First-principles data

| compound | system | functional | remark | C_Q(⁶⁹Ga) [MHz] |
|---|---|---|---|---|
| wurtzite GaN | Ni interstitial, charge +1, spin 1/2, about Cs symmetry, nucleus: Ga with 4 N at 1.90 to 2.10 Å and 1 Ni at 2.31 Å, 2.31 Å from the atom with the most spin, mean of 2 alike | r2SCAN on HSE06 geometries | the sign means little, as η is near 1 | 33.6 |